DFT results

At the r2SCAN level, Ba2Pt2RhAuB4 (C222) shows a mass per unit volume of 9.313 g/cm³, an average nearest-neighbour interatomic distance of 2.378 Å, a unit-cell edge length a of 5.484 Å, a unit-cell parameter b of 11.95 Å, a lattice parameter c of 5.486 Å and an average distance from the Pt site to its 4 nearest neighbors of 2.194 Å.